First-principles data

reaction Hf(MeCp)2(NH)* → Hf(MeCp)2* + NH* on Hf/N-terminated HfN(100) by harmonic transition-state theory on RPBE//rev-vdW-DF2 (remark: an adsorbate's ring lies on the surface, and has nearly left its metal; the barrier may be far too high, as the path may not begin at the reactant's lowest pose) -> log10 of the forward rate constant in s⁻¹ (200 °C) -8.4, log10 of the forward rate constant in s⁻¹ (300 °C) -4.6, log10 of the forward rate constant in s⁻¹ (400 °C) -2.0
cubic Y2O3, (Ca_Y–Zr_Y) defect complex, charge -1, spin 1/2, on the Y site with 6 O at a mean 2.28 Å and the Y site with 6 O at a mean 2.28 Å, about C1 symmetry, nucleus: O with 1 Zr at 2.15 Å and 3 Y at 2.24 to 2.34 Å, 2.15 Å from the atom with the most spin by HSE06 -> net p spin on the atom (in its PAW sphere) 0.019 electrons
ferroelectric LiNbO3, K_Nb by DD-RSH-CAM -> distance from the K atom to its nearest neighbour, O (charge +4) 2.52 Å, displacement of the K atom from the lattice site (charge +4) 0.44 Å, distance from the K atom to its nearest neighbour, O (charge +2) 2.57 Å, displacement of the K atom from the lattice site (charge +2) 0.37 Å, distance from the K atom to its nearest neighbour, O (charge 0) 2.39 Å, displacement of the K atom from the lattice site (charge 0) 0.41 Å
a bilayer of H-MoSTe (S-Mo-Te from the bottom) on H-MoSTe (Te-Mo-S from the bottom) sliding from AbA BcB to AbA CaC stacking, sites lettered from the bottom, anions in capitals by r2SCAN+rVV10 (remark: this method missed its lab check) -> width of a shear domain wall (Frenkel-Kontorova model) 3.77 nm
a-In–Ga–Zn–O with cation ratio In:Ga:Zn = 4:1:1, In atom (bonded to 5 O; 2.66 Å from the defect) at interstitial H (charge -1; as a hydroxyl; nearest metals Ga at 2.4 Å, In at 2.7 Å, In at 2.7 Å, In at 2.9 Å and In at 3.1 Å) by LAK on r2SCAN geometries (remark: such values missed their lab check, which had only other elements; a learned potential made the glass; metals trap two of the electrons, and in HSE06 such forms are almost never as stable as charge +1; includes a lasting rearrangement of the glass) -> quadrupole coupling C_Q of ¹¹⁵In 370 MHz
amorphous phase of As2Se3, one CO2 molecule, lowest-energy interstitial site of one cell, centre 2.54 Å from the nearest pristine host atom, shortest contact with the host O···As 2.93 Å by PBE0-D3(BJ) on r2SCAN+rVV10 geometries (remark: not checked against measurements; a learned potential made the glass) -> solution energy (from the free gas, negative if bound) -0.21 eV
gallium zinc oxide (amorphous, 2 Ga per 1 Zn), Zn atom (bonded to 4 O; to 5 O without the defect; 2.32 Å from the defect) at an O vacancy (charge +2; the missing O was bonded to 2 Ga and 1 Zn; nearest metals Ga at 1.8 Å, Zn at 2.3 Å, Ga at 2.4 Å, Ga at 3.1 Å and Ga at 3.1 Å) by HSE06 on r2SCAN geometries (remark: such values missed their lab check; a learned potential made the glass) -> quadrupole coupling C_Q of ⁶⁷Zn 19.1 MHz
a Ga dangling bond (backed by three N) near the interface of Al2SiO5 on GaN(0001), 0.9 Å into the GaN from interface 1, the Ga face, (0001), of GaN against Al2SiO5, total charge 0, reaction: among the atoms of Ga• + H2, a step that breaks H-H and forms Ga-H by HSE06 (remark: one path at one site in one model; a more direct path may be much lower; not checked against measurements) -> energy of the transition state relative to the neutral dangling bond alone and H2 in the gas 1.70 eV
2H-MoS2, N_S, 2H polytype, at the measured lattice, charge -1, C3v symmetry, local vibrational mode: the 3rd highest of 3, mostly of atoms other than the defect's N, in a phonon gap by PBEsol (remark: its lab check passed, but had no case like this) -> harmonic wavenumber 254 cm-1
TiAl3 (space group I4/mmm), S_i migration by r2SCAN+rVV10 on rescaled r2SCAN geometries (remark: not checked against measurements) -> migration barrier for diffusion within the (001) plane (without zero-point energy) 0.65 eV, migration barrier for diffusion within the (001) plane (with zero-point energy from r2SCAN) 0.62 eV
the aqueous cleavage of the Si-N bond of Si(OH)3-N(CH3)SiH3 (a cluster model of SiCN) by F⁻, 3 further explicit waters, etchant at 1 mol/L, associative path by ωB97M-V/SMD//B3LYP-D4 (remark: this method missed its lab check) -> electronic energy of the reactant complex relative to the separated reactants -61.3 kJ/mol, electronic energy of the first transition state relative to the separated reactants (Si-F forms) -33.4 kJ/mol, electronic energy of the first intermediate relative to the separated reactants (adduct) -56.0 kJ/mol, electronic energy of the second transition state relative to the separated reactants (H transfer) -16.7 kJ/mol, electronic energy of the second intermediate relative to the separated reactants (adduct) -34.7 kJ/mol, electronic energy of the third transition state relative to the separated reactants (H transfer) -25.2 kJ/mol
SiI2 adsorbed on the Ru/Si-terminated (110) facet of RuSi with CsCl-type structure at an Si precoverage of 10.3 per nm², lateral cell area: 0.97 nm² by rev-vdW-DF2 -> net Bader charge on the adsorbate -0.07 e, work function change on adsorption 0.06 eV, highest harmonic wavenumber of the adsorbate 368 cm-1
amorphous Ga-Zn oxide (Ga:Zn = 1:1), O atom (bonded to 2 Ga and 1 Zn at 1.84 to 1.99 Å) (the lower in coupling of 2 such), defect-free, quenched sample 6 by r2SCAN (remark: such values missed their lab check; a learned potential made the glass) -> quadrupole coupling C_Q of ¹⁷O 5.08 MHz, field-gradient asymmetry η 0.73
bare Al(111), ordered monolayer of the sulfonic acid C12H26O3S (R-SO3H → RSO3* + ½ H2, R = dodecyl), 4.84 molecules per nm², 1 per cell by rev-vdW-DF2 -> number of gauche bonds in the tails 0 per cell, mean number of bonds to the surface 2 per molecule, mean bond length from the molecule's O to the surface's Al 1.98 Å
α-Al2O3 (space group R-3c), (Hf_Al–V_O) defect complex, spin-1/2 center with charge -2 and roughly C1 symmetry by DD-PBE0 on HSE06 geometries -> net spin on all the Al atoms 0.30 electrons, net spin on all the Hf atoms 0.44 electrons, net spin on all the O atoms 0.26 electrons
HfZrO4 (space group Pc), Rh_Hf, polar orthorhombic phase, Hf and Zr in alternate (001) planes, charge +1, spin 1, about C1 symmetry, nucleus: Zr with 7 O at 2.03 to 2.33 Å, 3.4 Å from the atom with the most spin by DD-PBE0 on HSE06 geometries (remark: not checked against measurements; the sign means little, as η is near 1) -> quadrupole coupling eQVzz/h of ⁹¹Zr -26.1 MHz
diamond cubic Si, (Au_Si–Sb_Si) defect complex, charge 0, spin 1, about C3v symmetry, nucleus: Si with 3 Si at 2.31 to 2.35 Å and 1 Au at 2.39 Å, 2.39 Å from the atom with the most spin, mean of 3 alike by DD-PBE0 on HSE06 geometries (remark: the ground state is unsure) -> net spin on the atom (in its Voronoi cell) 0.238 electrons
initially clean Ag(111) after adsorption of 4.6 S atoms per nm², reaction H2S(g) → S(surface) + H2(g), A = 0.86 nm² per surface cell by r2SCAN+rVV10 (remark: this method missed its lab check; a rebuilt layer, which a real surface needn't reach) -> mean reaction energy (from zero up to this coverage) -0.57 eV
a-In–Ga–Zn–O with cation ratio In:Ga:Zn = 3:1:1, O atom (bonded to 2 In and 1 Ga; to 3 In and 1 Ga without the defect; 2.32 Å from the defect) at an O vacancy (charge +2; the missing O was bonded to 2 In and 1 Ga; nearest metals Ga at 2.1 Å, In at 2.2 Å, In at 2.3 Å, In at 3.1 Å and Zn at 3.4 Å) by LAK on r2SCAN geometries (remark: such values missed their lab check; a learned potential made the glass) -> quadrupole coupling C_Q of ¹⁷O 4.60 MHz
zincite (ZnO), (Ag_Zn–Mg_Zn) defect complex, charge +1, spin 1, about C1 symmetry, nucleus: Zn with 4 O at 1.95 to 2.02 Å, 3.41 Å from the atom with the most spin by DD-PBE0 on HSE06 geometries (remark: the isotropic part lacks core polarization) -> isotropic ⁶⁷Zn hyperfine coupling a -5.74 MHz, axial ⁶⁷Zn hyperfine coupling b (A∥ = a + 2b) -0.64 MHz
β-Si3N4(10-10) with surface group densities of 4.5 nm⁻² for NH2 and 4.5 nm⁻² for NH, etch step (*N)3SiF + H2O(g) → (*N)2SiF(OH) + *NH (H2O breaking the Si-N back bond), 1.32 nm² slab model by HSE06-D3(BJ)//r2SCAN+rVV10 with a ωB97M-V cluster correction (remark: not checked against measurements) -> adsorption energy before reaction (negative if bound) -0.64 eV
arsenic-doped R3m InGaZnO4 with a dopant concentration of 1.4×10²¹ cm⁻³ (11.1% of the zinc sites), Ga/Zn layered crystal (distinct Ga and Zn layers), neutral dopant superlattice, pristine r2SCAN lattice constants, dopant site symmetry 1, without spin-orbit coupling by HSE06 on r2SCAN geometries (remark: not checked against measurements; another form is close in energy, and other methods may prefer it) -> band velocity relative to the undoped band's (corrected for the array's band folding, at the Fermi surface) 0.97, spectral weight kept by the unfolded band (at the Fermi surface) 88 %, share of the band on As (at the Fermi surface) 1.5 %, share of the band on the replaced atom before doping (at the Fermi surface) 0.9 %
S-doped GaP (F-43m, 3.9×10²⁰ cm⁻³, 1.56% of P sites substituted), neutral dopants in a periodic supercell, undoped r2SCAN lattice parameters, without SOC by r2SCAN (remark: the same calculation in HSE06 missed its lab check) -> calculated change in the band gap (undoped host with as many electrons in jellium) -0.004 eV
free-standing (101) slab of tetragonal (P42/nmc) HfO2 with 6 cation layers, orientation indexed to a 3.6 × 3.6 × 5.2 Å cell, clean slab, 1 substitutional Si at Hf sites in each 45 Å² lateral cell, dopants in the middle of the slab by r2SCAN+rVV10 (remark: not checked against measurements) -> mean change on doping in the bond vectors of cation layer 1 (counted from the surface, mean of both faces) 0.10 Å, mean change on doping in the bond vectors of cation layer 2 (counted from the surface, mean of both faces) 0.16 Å, mean change on doping in the bond vectors of cation layer 3 (counted from the surface, mean of both faces) 0.26 Å